DFT results

HfFePt2 (I4/mmm) was studied in r2SCAN, where its Hf-site μ_spin magnitude (incl. SOC) equals 0.16 μ_B, its Fe-site μ_spin magnitude (incl. SOC) equals 2.98 μ_B and its net spin moment with SOC equals 2.83 μB per formula unit.

KOsCl6 (C2/c, monoclinic) was studied in r²SCAN+rVV10, where its Os-site μ_spin magnitude (incl. SOC) equals 1.56 μ_B.

Within r²SCAN+U, Pb2CrUO6 (C2/m, monoclinic) is found to have a Cr-site μ_spin magnitude (incl. SOC) of 2.44 μ_B and a U-site μ_spin magnitude (incl. SOC) of 0.78 μ_B.

KZnPuS3 (Cmcm, orthorhombic) was studied in r²SCAN+rVV10, where its Pu-site μ_spin magnitude (incl. SOC) equals 4.56 μ_B and its net spin moment with SOC equals 4.85 μB per formula unit.

Na2Cr2PaS6 (C2/m, monoclinic) was studied in r2SCAN, where its Cr-site μ_spin magnitude (incl. SOC) equals 3.03 μ_B, its Pa-site μ_spin magnitude (incl. SOC) equals 0.38 μ_B and its net spin moment with SOC equals 6.94 μB per formula unit.

Ra3Bi2FeO9 (P-3m1, trigonal) was studied in r²SCAN+U, where its Fe-site μ_spin magnitude (incl. SOC) equals 3.91 μ_B.

Li4Y3PuTe8 (R-3m) was studied in r²SCAN+rVV10, where its Pu-site μ_spin magnitude (incl. SOC) equals 4.77 μ_B and its net spin moment with SOC equals 4.87 μB per formula unit.

Within r²SCAN+rVV10, SrPuH2Cl8 (C2/m, monoclinic) is found to have a Pu-site μ_spin magnitude (incl. SOC) of 3.66 μ_B and a net spin moment with SOC of 3.85 μB per formula unit.

Within r²SCAN+U, BiCrWO6 (P42nm, tetragonal) is found to have a Cr-site μ_spin magnitude (incl. SOC) of 2.43 μ_B.

PbCd2Ni2O6 (C2/m, monoclinic) was studied in r²SCAN+U, where its Ni-site μ_spin magnitude (incl. SOC) equals 1.68 μ_B.

Cs2ReF6 (P-3m1, trigonal) was studied in r2SCAN, where its Re-site μ_spin magnitude (incl. SOC) equals 1.45 μ_B.

CrIrSe4 (P21/c, monoclinic) was studied in r2SCAN, where its Cr-site μ_spin magnitude (incl. SOC) equals 2.49 μ_B, its Ir-site μ_spin magnitude (incl. SOC) equals 0.14 μ_B, its Se-site μ_spin magnitude (incl. SOC) equals 0.18 μ_B and its net spin moment with SOC equals 1.58 μB per formula unit.